Calculated properties

(221)-oriented Al3Zn surface (Pm-3m) by r2SCAN meta-GGA → surface energy 0.91 J/m2
Ni2Te (Cmcm) by r2SCAN+rVV10 → bulk modulus 44 GPa
AgInTeSe (Cc), (110) surface by r2SCAN+rVV10 → surface energy 0.42 J/m2
Cd2MgTe3 (Cc) by r2SCAN+rVV10 → density 5.12 g/cm³, energy above competing phases 2 meV/atom, cohesive energy 2.68 eV/atom
ordered Mg0.25Zn0.75Se (I-42m) by r2SCAN+rVV10 → energy of formation -0.97 eV/atom
LiRhSi (P4/nmm) by r2SCAN meta-GGA → energy of formation -0.69 eV/atom
Ca3VN3 (Cmcm), (010) surface by HSE06, as a correction to r2SCAN → ionisation energy by HSE06 2.72 eV, electron affinity by HSE06 0.84 eV
GeSc2Te4 (C2/m) by r2SCAN+rVV10 → density 5.42 g/cm³, energy above competing phases 52 meV/atom, cohesive energy 4.21 eV/atom
Al4MnPt2 (R-3m) by r2SCAN+rVV10 → volume 15.3 Å³/atom
(011)-oriented CoNi3Si4 surface (Pm) by r2SCAN meta-GGA → adsorption energy of H by r2SCAN -0.70 eV, adsorption energy of NH2 by r2SCAN -1.13 eV, adsorption energy of H less that of NH2 by r2SCAN 0.43 eV
wurtzite AlSb by HSE06+D3 → calculated band gap 1.64 eV; vs experiment: AlSb (F-43m): band gap 1.58 eV (indirect)
Nb8Os (I4/mmm) by r2SCAN meta-GGA → calculated band gap 0.00 eV
N4Sc3Ti2 (C2/m) by r2SCAN meta-GGA → energy of formation -1.90 eV/atom
(100)-oriented Bi2Pd2Sr surface (P21/m) by r2SCAN meta-GGA (remark: on (100), S next to Sr, H to Pd) → barrier to splitting adsorbed H2S in r2SCAN 0.04 eV
AlGeSe (R-3m) by a learned potential, on slabs that it relaxed and DFT didn't → mean surface energy of the equilibrium shape, from slabs that a learned potential relaxed and DFT didn't 0.29 J/m², share of the equilibrium shape on its main form of face, from slabs that a learned potential relaxed and DFT didn't 78 %, flatness of the equilibrium shape, from slabs that a learned potential relaxed and DFT didn't 6.59, elongation of the equilibrium shape, from slabs that a learned potential relaxed and DFT didn't 1, sphericity of the equilibrium shape, from slabs that a learned potential relaxed and DFT didn't 0.54
N2OTiZn2 (P63mc) by r2SCAN meta-GGA → shear modulus 55 GPa, Young's modulus 149 GPa
B8Mg16OPt48 (Imm2), spin-unpolarized by r2SCAN meta-GGA → energy of formation -0.61 eV/atom
CuHg2InSe4 (Cm) by HSE06 hybrid DFT → calculated least direct gap 0.24 eV, calculated band gap with spin-orbit coupling 0.19 eV, density 6.85 g/cm³, energy above competing phases 24 meV/atom
(112)-oriented In2S4Te surface (P42/mcm) by r2SCAN meta-GGA → surface energy 0.37 J/m2
CaPtGe (Pnma), (101) surface by RPBE (remark: on (101), next to Ca and Ge) → barrier to splitting adsorbed O2 in RPBE 0.03 eV, energy of O2's fragments side by side in RPBE -5.30 eV
Pd(BF4)F (P4/n) by r2SCAN+rVV10 → bulk modulus 44 GPa
CaNiGe2O6 (C2/c), (010) surface by r2SCAN+U → surface energy 0.95 J/m2
(102)-oriented ordered BeGe0.5Si0.5N2 surface (I-4) by r2SCAN meta-GGA (remark: may be polar) → surface energy 2.66 J/m2
AlNO2Zn2 (Cmc21) by G0W0@r2SCAN → calculated excess of the least direct gap over the band gap by G0W0, before the exciton 0.00 eV